Computed values

monoclinic O11Pd4Sr4 (Pm) was studied in DFT (r2SCAN), where its gap slope with pressure equals 17.1 meV/GPa, its calculated gap slope with log volume equals -2.29 eV, its calculated least direct gap slope with log volume equals -1.52 eV and its hydrostatic bulk modulus equals 134 GPa.
Within DFT (r2SCAN), Ca2GaIrO6 (C2/m) is found to have a gap slope with pressure of -4.7 meV/GPa, a calculated gap slope with log volume of 0.86 eV, a calculated least direct gap slope with log volume of 0.69 eV, a log moment slope with log volume of 0.28 and a hydrostatic bulk modulus of 182 GPa.
Within r2SCAN+rVV10, cubic Sc2Se4Sn (Fd-3m) is found to have a gap slope with pressure of -70.8 meV/GPa, a calculated gap slope with log volume of 3.92 eV, a calculated least direct gap slope with log volume of 3.16 eV and a hydrostatic bulk modulus of 55.4 GPa.
Within DFT (r2SCAN), orthorhombic BaSn2Sr3 (Pmc21) is found to have a gap slope with pressure of -33.4 meV/GPa, a calculated gap slope with log volume of 0.87 eV, a calculated least direct gap slope with log volume of 0.87 eV and a hydrostatic bulk modulus of 26.0 GPa.
monoclinic CuSe2Y (P2/m) was studied in DFT (r2SCAN), where its gap slope with pressure equals -52.3 meV/GPa, its calculated gap slope with log volume equals 3.09 eV and its hydrostatic bulk modulus equals 59.0 GPa.
Within r2SCAN+rVV10, monoclinic H2O14PdS4 (P21/c) is found to have a gap slope with pressure of -30.5 meV/GPa, a calculated gap slope with log volume of 0.71 eV, a calculated least direct gap slope with log volume of -0.68 eV, a log moment slope with log volume of 0.00 and a hydrostatic bulk modulus of 23.3 GPa.
6H-ZnSe (P63mc) was studied in DFT (r2SCAN), where its gap slope with pressure equals 66.0 meV/GPa, its calculated gap slope with log volume equals -4.30 eV, its calculated least direct gap slope with log volume equals -4.30 eV and its hydrostatic bulk modulus equals 65.1 GPa. Experimentally, ZnSe (F-43m) has a pressure slope of the gap of 70 meV/GPa (direct gap E0). Experimentally, ZnSe (zincblende, F-43m) has a bulk modulus of 62 GPa (ultrasonic).
Tl3WF7 (R3m) was studied in r2SCAN+U, where its gap slope with pressure equals 60.6 meV/GPa, its calculated gap slope with log volume equals -1.94 eV, its calculated least direct gap slope with log volume equals -2.99 eV, its log moment slope with log volume equals 0.01 and its hydrostatic bulk modulus equals 32.0 GPa.